Computed values

At the PBE0-D3(BJ)/SMD//B3LYP-D4 with no outer waters level, the aqueous conversion of [Cu(C4H13N3)(H2O)]⁺ (roughly tetrahedral, singlet, ligand bound by 3 amine N) to [Cu(C4H13N3)(H2O)2]⁺ (seesaw, singlet, ligand bound by 2 amine N) (balanced by liquid water; ligand, in any protonation state: diethylenetriamine) (remark: not checked against measurements) shows a ΔG°(25 °C) of 14.8 kJ mol⁻¹.
At the PBEsol + Landauer transport level, tantalum at the Σ7 twist grain boundary on the (0001) plane of hcp ruthenium (substitutional solute on the Ru site, 0.75 atoms nm⁻²) (remark: the same calculation in r2SCAN missed its lab check on pure metals' clean boundaries; may not be converged) shows a change in specific resistance relative to the clean grain boundary of 0.010 fΩ m², a specific resistance of 0.635 fΩ m², an average electron reflection coefficient of 51.6 % and a Landauer conductance per unit area of 0.8119 ×10¹⁵ S/m².
According to r2SCAN meta-GGA, a Zn atom (bonded to 5 O; 3.76 Å from the defect) at an O vacancy (charge 0; the missing O was bonded to 1 In and 2 Ga; nearest metals Ga at 1.6 Å, Ga at 1.7 Å, In at 2.0 Å, Ga at 3.0 Å and Ga at 3.3 Å) in amorphous indium gallium zinc oxide with an atomic ratio of In:Ga:Zn = 1:4:1 (remark: such values missed their lab check; a learned potential made the glass; the sign means little, as η is near 1) has a ⁶⁷Zn quadrupolar coupling constant C_Q of -26.5 MHz and a quadrupolar asymmetry of 0.93.
According to RPBE on r2SCAN geometries, one impact of a neutral 4 eV Xe atom on bare Pt(111) (incident at 45° from the normal, on a line that passes 0.94 Å from Pt at the top and 1.90 Å from Pt at the top, slab at 0 K, at the moment of the greatest force on the projectile) (remark: not checked against measurements; one trajectory, not a mean) has a potential energy referenced to the undisturbed surface and a distant projectile of 1.81 eV.